Calculated properties

monoclinic HfO₂ (space group No. 14), hafnium–oxygen divacancy (V(Hf)–V(O)), charge state -3, total spin 1/2, O site with CN = 3 (avg. O–Hf 2.08 Å), point group ≈ C1 by PBEsol on HSE06 geometries => net spin on all the Hf atoms 0.68 electrons, net spin on all the O atoms 0.32 electrons